First-principles data

Sc4TaS2 [Cmcm] by PET-MAD-S 1.6 (machine-learned potential) => formation energy from the elements -1.00 eV atom⁻¹
Ga₄NAs₂Sb [I-4, no. 82], C at the N position, substituted fraction x = 1/4 by SevenNet-0+D3(BJ) (machine-learned potential) => substitutional energy 1.12 eV
Al₅P₂Sb₃ [R3m, no. 160] by DFT-PBEsol => B0 63 GPa
PbCd2STe2 [P3m1], (11-20) surface, 9.3 Å film by DFT-PBEsol => conduction band minimum below the vacuum level 3.46 eV
barium hexafluorotitanate(11-20) surface [R-3m, no. 166], 14.8 Å slab by vdW-DF3-opt2 => conduction band minimum below the vacuum level 4.66 eV
Rb2Po3 [Cc] by DFT (r2SCAN) => cell parameter a 8.749 angstrom, unit-cell parameter b 11.91 angstrom, c-axis lattice parameter 8.553 angstrom
Ag₅Pt(10-10) surface [P-62m, no. 189], 17.0 Å slab by DFT-PBEsol => density of states N(E) averaged over approximately EF ± 0.2 eV 0.301 states/eV per atom
niobium(III) oxide(100) surface [C2/c, no. 15], 8.2 Å slab by HISS+SOC (remark: doubtful: it includes the strain energy of another functional's geometry) => γ_surf 1.34 J/m²
RuPt2 [I4/mmm], (001) surface, 11.7 Å film by DFT (r2SCAN) => γ_surf 1.78 J/m²
InMgF₅ [C2/c, no. 15], neutral F vacancy (site 1 of 3), 28-atom supercell by DD-RSH-CAM => computed largest gap near EF 5.938 eV, computed highest occupied to lowest unoccupied eigenvalue gap 4.099 eV, total spin moment per cell 1 μ_B
Cu₂SiTe₃(010) surface [Cc, no. 9], 6.2 Å slab by DFT (LDA) => workfunction 5.18 eV
double perovskite WNiCa₂O₆(010) surface, 8.3 Å slab by vdW-DF-cx => net magnetic moment μ 0.20 μB per atom
Tl2LiAgI2Cl2 [Pmm2] by vdW-DF-C09 => formation energy from the elements -1.10 eV atom⁻¹
SnIn₂CdAs₄ [I-42m, no. 121] by DFT (r2SCAN) => cell parameter a 6.138 angstrom, c-axis lattice parameter 12.09 angstrom
In₅AgCa₂ [I4/mmm, no. 139], neutral native In interstitial, 32-atom supercell by hybrid DFT (HSE06) => density of states N(E) averaged over approximately EF ± 0.4 eV 0.360 states/eV per atom
BiGaBa₆Sb [P-6, no. 174] by SCAN (remark: doubtful: it includes the strain energy of another functional's geometry) => ΔE_mix vs. P-62m Ba₆GaSb₂ and P-62m Ba₆GaBi₂ 0.664 meV atom⁻¹
dicopper tin trisulfide(010) surface [Imm2, no. 44], 17.1 Å slab by DFT (r2SCAN) => average nearest-neighbor distance 2.289 angstrom, z_max − z_min of the slab's atomic positions 15.65 angstrom, minimum nearest-neighbour distance 2.227 angstrom
CaRh2Al2 [P4/mbm] by DFT-PBEsol => second-order elastic constant C33 255.9 GPa, second-order elastic constant C44 43.05 GPa, VRH Poisson's ratio 0.318, polycrystalline longitudinal sound velocity 5.777 km/s, polycrystalline shear wave velocity 2.987 km/s, Debye temperature (elastic) 395.7 K
U2Rh2In [P4/mbm] by DFT-PBEsol => atomic volume 19.8 Å³ per atom
Bi₄RhLa₂ [P-4m2, no. 115], neutral Bi vacancy (site 1 of 3), 28-atom supercell by DFT (r2SCAN) => density of states N(E) averaged over approximately EF ± 0.4 eV 0.631 states/eV per atom
tantalum disulfide [R-3m, no. 166], Sb at the Ta position, substituted fraction x = 1/8 by rVV10 => density of states N(E) averaged over approximately EF ± 0.4 eV 0.438 states/eV per atom
Al₅Ni₂TaTi₂(101) surface [P4/mbm, no. 127], 7.1 Å slab by hybrid DFT (HSE06) => workfunction 4.01 eV
Li5NbO5 [C2/c], neutral Li-on-Nb antisite, 44-atom cell by DFT-PBEsol => total spin moment per cell 4 μ_B, maximum site-projected spin moment 0.829 μ_B
Ti3MoCo2 [P4/mmm] by r2SCAN+rVV10 => atomic volume 13.7 Å³ per atom